{"formula": "monoclinic AcPtSn(010) surface", "sg": "P2_1/c", "xc": "r2SCAN+rVV10", "vacuum work function [eV]": 3.32}